Simulation summary

crystal & symmetry & functional & result \\
\hline
RbLuF4 & R-3m & PBEsol & formation energy -3.62 eV atom⁻¹ \\
SnS4 & P1 & derived from the RPA on formation and cohesion (on PBEsol's orbitals) & formation energy per sulfur atom in the random phase approximation -0.35 eV \\